DFT results

Q: What does MACE-MPA-0 (machine-learned potential) give for the (010) surface of Pb3S2Se [P21/m] (6.0 Å film)?
A: The surface energy is 0.1 J/m².

Task: estimate the DFT-r2SCAN result for a neutral oxygen interstitial in La-Zn-Sn compound La3Zn2Sn2 [Immm] (pure-element reservoirs, 35-atom supercell).
Answer: formation energy -5.0 eV

Task: estimate the MS2 result for the Zr-Ti-Fe-Cu compound ZrTi2Fe2Cu [I4mm] (remark: doubtful: it includes the strain energy of another functional's geometry).
Answer: energy of mixing from Zr3Fe2Cu and Ti3Fe2Cu in the P4/mmm structure 34.61 meV/atom

Task: estimate the DFT-PBEsol result for a neutral Mg-on-Al antisite in Mg3AlB8 [P6/mmm] (48-atom cell).
Answer: density of states within about 0.4 eV of the Fermi level 0.205 states/eV per atom

Q: What does HSEsol give for Cr substituting for V in AlB2-type VB2 [P6/mmm] (1 in 8)?
A: The density of states within about 0.4 eV of the Fermi level is 0.263 states/eV per atom.

Q: What does PET-OMat-S (machine-learned potential) give for Ba4Ca2FeRuSe12 [C2/m] (remark: doubtful: the cell and its end members may not have kept one structure)?
A: The energy of mixing from Ba2CaRuSe6 and Ba2CaFeSe6 in the I4/m structure is 2.331 meV/atom.

Task: estimate the DFT (LDA) result for a neutral hydrogen interstitial in cadmium tin oxide (CdSn7O8) [Pmm2] (supercell size: 32 atoms).
Answer: density of states within about 0.4 eV of the Fermi level 0.093 states/eV per atom

Task: estimate the SevenNet-l3i5 (machine-learned potential) result for V6Ga2CN [C2/m].
Answer: shear modulus (Hill average) 66.43 GPa, Young's modulus (Hill average) 177.6 GPa, highest zone-centre vibration of the computed cell 672.2 cm⁻¹, energy of mixing from V3GaC and V3GaN in the Cmcm structure -3.078 meV/atom, Poisson's ratio (Hill average) 0.337 and longitudinal speed of sound in a polycrystal 6.460 km/s

Task: estimate the rev-vdW-DF2 result for molybdenum tin selenide (MoSnSe4) [Pmmn].
Answer: formation energy -0.3 eV per atom

Task: estimate the DFT-HSE06 result for a neutral zirconium monovacancy in zirconium oxide (Zr2O) [P-31m] (27-atom host supercell, Zr-rich regime) (remark: doubtful: it includes the strain energy of another functional's geometry).
Answer: formation energy 3.5 eV

Q: What does DFT-HSE06 give for the (110) surface plane of Ir-Co-Pt compound Ir3Co4Pt [P4mm] (thickness t = 7.5 Å) (remark: doubtful: it includes the strain energy of another functional's geometry)?
A: The surface energy is 2.3 J/m².

Q: What does DFT-PBEsol give for a neutral Y vacancy in Mg5Y [R32] (24-atom cell, Mg-rich)?
A: The formation energy is 0.9 eV.

Q: What does DFT-PBEsol give for the (010) surface plane of Ru-Co-Ni compound RuCo4Ni [Amm2] (thickness t = 7.5 Å)?
A: The mean distance to the nearest neighbour is 2.392 Å, the distance between the film's outermost nuclei is 6.238 Å and the shortest distance between two atoms is 2.358 Å.

Q: What does DFT (LDA) give for a neutral As vacancy (site 3 of 4) in In7P2As4Sb [P1] (42-atom cell, from the pure elements) (remark: doubtful)?
A: The formation energy is 2.3 eV.

Task: estimate the optB86b-vdW result for CdSiAs2 [P-4m2].
Answer: density of states within about 0.4 eV of the Fermi level 0.174 states/eV per atom

Q: What does DFT-r2SCAN give for the (11-20) surface of Al2C [P-3m1] (6.2 Å film)?
A: The density of states within about 0.2 eV of the Fermi level is 0.185 states/eV per atom.

Task: estimate the DFT-r2SCAN result for Zn substituting for Au in Lu2Au2In [P4/mbm] (1 in 12).
Answer: lattice constant a 7.735 Å, lattice constant c 3.688 Å, mean distance from the doped site to its 9 nearest neighbours 2.942 Å and change in volume per atom -0.170 %

Q: What does HISS give for a hafnium substitutional on zirconium (16-fold site) in zirconium copper nitride (Zr4CuN2) [P21/m] (site fraction 1/16)?
A: The density of states within about 0.4 eV of the Fermi level is 0.297 states/eV per atom.

Q: What does DFT-PBEsol give for a germanium substitutional on aluminum in tungsten aluminum oxide (WAlO4) [C2/m] (site fraction 1/6)?
A: The substitution energy is 4.1 eV.

Q: What does DFT-PBEsol give for the (10-10) surface plane of magnesium cadmium sulfide (MgCd2S3) [P-3m1] (thickness t = 13.1 Å)?
A: The surface energy is 1.0 J/m².

Task: estimate the DFT-r2SCAN result for a palladium substitutional on nickel (site 2 of 2) in Ni-In-Sn compound Ni6InSn [P-6m2] (site fraction 1/18).
Answer: lattice constant a 5.286 Å, lattice constant c 4.215 Å, mean distance from the doped site to its 12 nearest neighbours 2.657 Å and change in volume per atom 1.696 %

Q: What does DFT-HSE06 give for the (110) surface of RhSn4 [I41/acd] (8.9 Å film) (remark: doubtful: it includes the strain energy of another functional's geometry)?
A: The surface energy is 0.7 J/m².

Task: estimate the DFT-r2SCAN result for a neutral indium monovacancy (site 3 of 4) in indium gallium aluminum nitride (In4GaAl3N8) [Pm] (supercell size: 32 atoms).
Answer: net spin moment of the cell 3 μB and largest spin moment on one atom 0.634 μB

Task: estimate the DFT (LDA) result for Pb substituting for Sb in CdSb2 [P-3m1] (1 in 18) (remark: doubtful: it includes the strain energy of another functional's geometry).
Answer: substitution energy 0.0 eV